| formula | symmetry | system | functional | remark | heat of formation [eV atom⁻¹] |
|---|---|---|---|---|---|
| Ag(AsF₆)F | Pnma, no. 62 | - | r²SCAN | - | -2.0 |
| lithium borocarbide | P6₃/mmc, no. 194 | - | r²SCAN | - | -0.4 |
| Pt1.5Sc1.5In | Pm | random alloy | r²SCAN | The cell didn't keep the structure that is given, since its atoms moved up to 3.9 Å from their sites and it was strained by 8%, so its values are those of a distorted form | -0.9 |
| PbₓMg₁₋ₓSe (x = 0.889) | Fm-3m, no. 225 | random alloy | r2SCAN+rVV10 | - | -0.7 |
| CdₓGe₁₋ₓSe (x = 0.864) | P6₃mc, no. 186 | random alloy | r2SCAN+rVV10 | - | -0.6 |
| Ce2Ni3AuSn4 | P-4m2 | - | r²SCAN | - | -0.6 |
| bismuth vanadium tetraoxide | Pbcn, no. 60 | - | r²SCAN | - | -2.1 |
| zircon-type yttrium chromate(V) | - | - | r²SCAN | - | -2.8 |
| YCBr | C2/m | - | r2SCAN+rVV10 | - | -1.3 |
| Cu₂Cd₀.₆Zn₀.₄GeTe₄ | I-42m, no. 121 | random alloy | r2SCAN+rVV10 | - | -0.2 |
| V0.25Ru0.75O2 | P42/mnm | random alloy | r2SCAN+U | - | -1.6 |
| Nb₄GaC₂P | P-6m2, no. 187 | - | r²SCAN | - | -0.7 |
| ZrAu3 | Pmmn | - | r²SCAN | - | -0.5 |
| InP₁₋ₓSbₓ (x = 0.756) | F-43m, no. 216 | random alloy | r2SCAN+rVV10 | - | -0.2 |
| YₓLa₁₋ₓCoO₃ (x = 0.25) | Pnma, no. 62 | random alloy | r2SCAN+U | - | -2.5 |
| V₅Ga₂C₃ | R-3m, no. 166 | - | r²SCAN | - | -0.6 |
| YTi₂Al₄ | I4/mmm, no. 139 | - | r²SCAN | - | -0.5 |
| (MnₓCa₁₋ₓ)₂SiO₄ (x = 0.25) | Pnma, no. 62 | random alloy | r2SCAN+U | - | -3.2 |
| Zr0.938Cr0.062O2 | P21/c | random alloy | r²SCAN | - | -3.6 |
| (VₓRu₁₋ₓ)₂O₅ (x = 0.9375) | Pmmn, no. 59 | random alloy | r2SCAN+rVV10 | - | -2.4 |
| Ge₁₋ₓSnₓ (x = 0.5) | Fd-3m, no. 227 | random alloy | r²SCAN | - | 0.1 |
| Zr(Zn₁₋ₓVₓ)₂ (x = 0.75) | Fd-3m, no. 227 | random alloy | r²SCAN | - | -0.1 |
| Ni3(BO3)2 | Pnnm | - | r2SCAN+U | - | -1.9 |
| GdₓDy₁₋ₓVO₃ (x = 0.5) | Pnma, no. 62 | random alloy | r2SCAN+U | One of its two starts of the spins gave no result, and may have been far lower, so its energies are only upper limits | -3.3 |
| BeS0.246Se0.754 | F-43m | random alloy | r²SCAN | - | -1.0 |
| PbₓRu₁₋ₓTe (x = 0.867) | Fm-3m, no. 225 | random alloy | r2SCAN+rVV10 | - | -0.3 |
| YbRh | Pm-3m, no. 221 | - | r²SCAN | - | -0.7 |
| CuAlTeS | I-42d, no. 122 | random alloy | r2SCAN+rVV10 | - | -0.6 |
| Ni₁₋ₓAlₓ (x = 0.508) | Fm-3m, no. 225 | random alloy | r²SCAN | - | -0.4 |
| Ir₁₋ₓAgₓ (x = 0.746) | Fm-3m, no. 225 | random alloy | r²SCAN | - | 0.3 |
| Zn0.875Mg0.125GeO3 | R-3 | random alloy | r²SCAN | - | -1.8 |
| VₓSn₁₋ₓO₂ (x = 0.5) | Pmma, no. 51 | random alloy | r2SCAN+U | - | -2.2 |